formula & system & theory & remark & result \\
\hline
SiO2 on polar 4H-SiC surfaces & Si atom (bonded to 4 C at 1.73 to 1.95 Å; 2.8 Å from the defect's centre; 3.7 Å into the 4H-SiC from the interface at the Si face (0001) of 4H-SiC) at a Si vacancy (charge +2; 5.8 Å into the 4H-SiC from the interface at the Si face (0001) of 4H-SiC) in a stack & HSE06 ΔSCF & atoms' shifts narrowly missed their lab check; one small model of the interface; atoms move off their sites; the frozen core made Si's shifts 12% too large in test molecules & Si 2p CLS vs. the same atom with the defect absent 1.19 eV \\
Si(001)–SiO2 interface model 3 & Si atom (bonded to 3 O at 1.61 to 1.65 Å and 1 Si at 2.53 Å; 1.3 Å from the defect's centre; 5.6 Å into the amorphous SiO2 from the other interface) at an O vacancy (charge 0; 5.6 Å into the amorphous SiO2 from the interface) in a stack & HSE06 ΔSCF & atoms' shifts narrowly missed their lab check; one small model of the interface; the frozen core made Si's shifts 12% too large in test molecules; includes this model's interface dipole & Si 2p core-level shift relative to the mean binding energy inside defect-free Si 3.71 eV \\
layer of SiO2 on top of Si3N4 & Si atom (bonded to 4 N at 1.66 to 1.74 Å; 3.1 Å from the defect's centre; 6.8 Å into the amorphous Si3N4 from the other interface) at an N vacancy (charge -3; 4.6 Å into the amorphous Si3N4 from the interface) in a stack & PBEsol ΔSCF on HSE06 geometries & atoms' shifts narrowly missed their lab check; one small model of the interface; atoms move off their sites; the frozen core made Si's shifts 12% too large in test molecules & Si 2p CLS vs. the same atom with the defect absent -2.83 eV; Si 2p core-level shift in the initial-state approximation, with respect to the same atom in the absence of the defect -2.82 eV; ΔEB^final(Si 2p), screening term only, vs. the same atom without the defect -0.01 eV \\
zircon-type HfSiO4 & Si–Si defect pair (SiHf–SiHf), charge -2, atom: Si with 3 O at 1.70 to 1.77 Å and 1 Si at 2.36 Å, part of the defect & HSE06 ΔSCF on r2SCAN geometries & such values missed their lab check; the frozen core may make Si's shifts 10 to 20% too large & ΔEB(Si 2p) relative to the perfect crystal -0.50 eV \\
film of SiO2 on (110) Si0.75Ge0.25 fully strained to Si & Si atom (bonded to 1 F at 1.61 Å, 2 Si at 2.34 to 2.35 Å and 1 Ge at 2.35 Å; bonded to the added F; 0.9 Å into the Si0.75Ge0.25 from the interface) at a Si dangling bond (backed by two Si and one Ge) with added F (charge 0; 0.3 Å into the Si0.75Ge0.25 from the interface) in a stack & r2SCAN ΔSCF on HSE06 geometries & atoms' shifts narrowly missed their lab check; one small model of the interface; the frozen core made Si's shifts 12% too large in test molecules & Si 2p CLS vs. the mean BE in the defect-free Si0.75Ge0.25 interior 0.79 eV \\